Simulation summary

Q: What does RPBE//rev-vdW-DF2 give for NiCp(NO) adsorbed on Ni/Si-terminated NiSi(111) (remark: the same calculation in rev-vdW-DF2 missed its lab check)?
A: The adsorption energy (negative values indicate binding) is -1.33 eV and the ΔEf (vs. Ni(s), CH4(g), NH3(g), H2O(g), H2(g)) is 8.27 eV.

Q: What does scalar-relativistic r²SCAN give for a free pair of neutral fluorine and sulfur atoms (best candidate found for the electronic ground state)?
A: The HOMO energy at 1.4 Å is -5.42 eV.

Q: What does ωB97M-V//ωB97X-D3(BJ) give for the gas-phase reaction Si(CH3)3(NHSi(CH3)3) + Si(OH)(OSiH3)3 → Si(OH)(CH3)3 + Si(CH3)3(NHSi(OSiH3)3) (second reactant: a molecular model of a lone silanol; surface modeled: silica) (remark: not checked against measurements)?
A: The singlet TS enthalpy relative to isolated reactants (T = 298 K) is 84.5 kJ mol⁻¹.

Q: What does HSE06 ΔSCF on r²SCAN+rVV10 geometries give for a surface O atom (bonded to H and Si, and to Hf of the adsorbate; level with the adsorbate-free surface's top heavy atom) beside the adsorbed product of the step Hf-O-H* + LaCp3 → Hf-O-La(C5H5)2* + CpH (earlier: HfCl4 binds at O-H and loses Cl as HCl, then H2O replaces the grafted group's Cl with OH, releasing HCl (three times)) on silanol-terminated SiO2 (α-cristobalite, (101) face) with 4.9 single ≡Si–OH sites per nm² (surface concentration Γ = 0.61 nm⁻²) (remark: its lab check passed, but had no case like this; the product may have lower forms)?
A: The binding energy Eb of the oxygen 1s level with respect to the vacuum level of the surface without adsorbates (calibrated to one measured line) is 539.67 eV and the binding energy offset of the oxygen 1s photoemission peak from the substrate's own peak is 1.72 eV.

Task: estimate the r²SCAN+rVV10 result for the reaction BH3 → BH2* + H* (dissociative adsorption) on clean molybdenum (110) surface (1.12 nm² supercell) (remark: this method missed its lab check on barriers).
Answer: Ea (relative to the adsorbed state) 0.35 eV, apparent activation energy (TS relative to the separated reactants) -2.83 eV and reverse barrier 0.34 eV

Task: estimate the detailed balance with unit sticking on optB88-vdW//rev-vdW-DF2 result for cyclo[CH2CH2CH2CHCH] adsorbed on Si/Ti-terminated C54-TiSi2(131) (axes a < b < c) (remark: the same calculation in rev-vdW-DF2 missed its lab check on binding energies).
Answer: log10 of the rate constant for desorption in s⁻¹ at 200 °C 5.3, log10 of the rate constant for desorption in s⁻¹ at 300 °C 7.5 and log10 of the rate constant for desorption in s⁻¹ at 400 °C 9.1

Q: What does ωB97M-V//ωB97X-D3(BJ) give for the gas-phase dissociation IrMeF2⁺ → IrMeF⁺ (rearranged) + F (remark: not checked against measurements)?
A: The dissociation energy D_0 is 3.38 eV.

Task: estimate the r²SCAN result for an O atom (bonded to 3 Ga; 3.93 Å from the defect) at interstitial H (charge -1; as H on metal; nearest metals Ga at 1.7 Å, Ga at 1.8 Å, Ga at 2.6 Å, Ga at 3.2 Å and Ga at 3.4 Å) in Ga2O3 (amorphous) (remark: not checked against measurements; a learned potential made the glass; usually not the lowest form at this charge; without the cell's charged background, about 0.2 eV higher per unit of positive charge; with the core hole its sign may differ).
Answer: O 1s BE shift (initial state only) vs. mean O BE of the defect-free film -0.55 eV and O 1s binding energy shift in the initial-state approximation, relative to the same atom without the defect -0.18 eV

Q: What does harmonic transition-state theory on rev-vdW-DF2 give for surface decomposition of MoO(OH)Cl2* to MoO2Cl2* + H* on the Si termination of Mo5Si3(110) (remark: this method missed its lab check on barriers; a lower path, on which other bonds change too, may exist; the barrier may be far too high, as the path may not begin at the reactant's lowest pose)?
A: The log10 of the reverse rate constant in s⁻¹ at 300 °C, per site at unit coverages is 2.6.

Task: estimate the CCSD(T)//ωB97X-D3(BJ) result for the gas-phase ion-pair formation e⁻ + Ru(allyl)I → RuI⁻ + allyl⁺ + e⁻ (remark: not checked against measurements).
Answer: thermochemical reaction threshold ΔE(0 K) 9.67 eV

Task: estimate the HSE06 on r²SCAN geometries result for a Zn atom (bonded to 4 O; 3.72 Å from the defect) at an O vacancy (charge +2; the missing O was bonded to 1 In, 1 Ga and 1 Zn; nearest metals Zn at 2.4 Å, In at 2.9 Å, Ga at 3.2 Å, Ga at 3.3 Å and Ga at 3.4 Å) in amorphous indium gallium zinc oxide with an atomic ratio of In:Ga:Zn = 1:3:2 (remark: such values missed their lab check; a learned potential made the glass; the sign means little, as η is near 1).
Answer: ⁶⁷Zn C_Q -13.0 MHz

Q: What does HSE06 on r²SCAN geometries give for an O atom (bonded to 3 In and 1 Zn; 3.12 Å from the defect) at an O vacancy (charge +2; the missing O was bonded to 3 In and 1 Zn; nearest metals In at 2.4 Å, In at 2.4 Å, In at 2.4 Å, Zn at 2.9 Å and In at 3.2 Å) in amorphous indium gallium zinc oxide with an atomic ratio of In:Ga:Zn = 3:1:2 (remark: such values missed their lab check; a learned potential made the glass)?
A: The ¹⁷O QCC (C_Q) is 1.79 MHz.

Q: What does PBEsol ΔSCF on HSE06 geometries give for a Hf atom (bonded to 5 O at 1.96 to 2.24 Å; 2.1 Å from the defect's centre; 0.6 Å into the amorphous HfO2 from the interface) at an O vacancy with added NH (charge +4; 0.4 Å into the amorphous InGaZn4O7 from the interface) in a stack of amorphous HfO2 film on amorphous InGaZn4O7 (remark: atoms' shifts narrowly missed their lab check; one small model of the interface; includes a wider rearrangement of the stack; atoms move off their sites; the passivant doesn't stay bonded at the defect; the frozen core made Hf's shifts 21% too large in test molecules)?
A: The Hf 4f BE shift vs. the same atom without the defect is 0.32 eV, the initial-state term of ΔEB(Hf 4f) relative to the same atom in the defect-free model is 0.31 eV and the final-state contribution to the Hf 4f core-level shift relative to the same atom without the defect is 0.01 eV.

Task: estimate the r²SCAN+rVV10//rev-vdW-DF2 result for an adlayer of atomic H on Al/Cu-terminated θ-CuAl2(101) (1.41 nm² cell) (remark: not checked against measurements; the surface itself rearranges; lies above a mixture of thinner and denser layers in rev-vdW-DF2).
Answer: ΔEf per adsorbate at 10.7 nm^-2 vs. H2(g), mean -0.17 eV and ΔEf per adsorbate at 12.8 nm^-2 vs. H2(g), mean -0.17 eV

Q: What does HISS + transition-state theory with r²SCAN prefactors give for V_O in low-density a-InGaZnO4 (5.53 g/cm³) (168-atom supercell, sample 6) (remark: a learned potential made the glass; not checked against measurements)?
A: The activation energy of the defect's diffusivity at charge +2, 100 to 400 °C is 1.61 eV and the log₁₀(D₀ / cm² s⁻¹) for charge state +2, 100–400 °C is -1.8.

Task: estimate the HISS result for N on O's site in amorphous In-Ga-Zn oxide (In:Ga:Zn = 3:2:1) (at an O site originally bonded to Ga at 1.97 Å, In at 2.12 Å, In at 2.19 Å, In at 2.22 Å, Fermi level at the conduction band minimum, against ½N2 and ½O2) (remark: a learned potential made the glass; not checked against measurements, and a related check on crystals missed; a single hole may be bound too weakly; one site in one model).
Answer: formation energy in charge state 0 4.82 eV

Q: What does optB88-vdW//rev-vdW-DF2 give for Ti(NH2)I(a) → Ti(NH2)(a) + I(a) on TiN(100)-N/Ti (remark: this method puts whole depositions too far uphill)?
A: The ΔEr (each adsorbed species calculated separately) is 1.39 eV.

Q: What does r²SCAN-D4//ωB97X-D3(BJ) give for gaseous C3H6 (name: propene)?
A: The adiabatic ionisation potential (AIP) is 9.30 eV.

Q: What does transition-state theory on r²SCAN+rVV10 (no better than guessing on published processes) give for the initial uptake of (cyclopentadienyl)tris(dimethylamido)hafnium with no inhibitor on TiN(111), with a full layer of O in the places of the next N, and H on one O in three versus amorphous SiO2 with 4.1 OH per nm² (precursor at 10 Pa) (remark: this method missed its lab check on sticking probabilities; first steps on ideal surfaces, not a film's selectivity; one patch of a glass that a learned potential made; the slab has a lower form; this approach missed its lab check on selectivity; uptake on oxidised TiN may be too high)?
A: The base-10 logarithm of the oxidized-TiN-to-SiO2 uptake rate ratio at 150 °C is 0.0, the base-10 logarithm of the oxidized-TiN-to-SiO2 uptake rate ratio at 250 °C is 0.0 and the base-10 logarithm of the oxidized-TiN-to-SiO2 uptake rate ratio at 350 °C is 0.0.

Q: What does GGA-PBEsol give for a rutile TiO2 supercell of 12 formula units containing 1 titanium vacancy and 4 Ta substituting for Ti (most favorable arrangement found, P1 symmetry, no external stress) (remark: not checked against measurements; the rutile cell can't hold a distortion that may lower it)?
A: The lowest Γ-point optical phonon frequency (35-atom cell, no LO-TO splitting) is 26 cm^-1 and the highest optical phonon frequency at q = 0 (35-atom cell, no non-analytical correction) is 947 cm^-1.

Task: estimate the HSE06 on r²SCAN+rVV10 geometries result for a free-standing (001) slab of tetragonal (P42/nmc) Hf0.5Zr0.5O2 with 8 cation layers (indexed on a 3.6 × 3.6 × 5.2 Å cell, Hf and Zr in alternate planes, in-plane lattice relaxed, with areas as cut, bare) (remark: not checked against measurements).
Answer: parent bulk phase energy with the monoclinic (P21/c) bulk set to zero 124.3 meV per cation

Task: estimate the binary-encounter-Bethe (BEB) theory on Hartree-Fock orbitals with an ωB97M-V threshold result for gaseous NI3 (name: nitrogen triiodide) (remark: not checked against measurements).
Answer: maximum total electron ionization cross section σ_max 17.0 Å² and electron ionization (EI) cross-section peak energy 58 eV

Task: estimate the r²SCAN+rVV10 result for tetrakis(dimethylamido)hafnium adsorbed on a full inhibitor layer of acetic acid (bound by AcOH → C2H3O2* + ½ H2; 6.7 per nm²) on bare Cu(111) (1.48 nm² cell) (remark: not checked against measurements).
Answer: molecular adsorption energy, E(surface + molecule) − E(surface) − E(molecule) -0.58 eV

Task: estimate the HSE06 on r²SCAN geometries result for Cu hopping between interstitial positions in Mo2C (space group Pbcn) (cell edges ordered a < c < b) (remark: not checked against measurements; a hybrid on so coarse a k-mesh is unreliable in a metal).
Answer: diffusion barrier along [001] 1.54 eV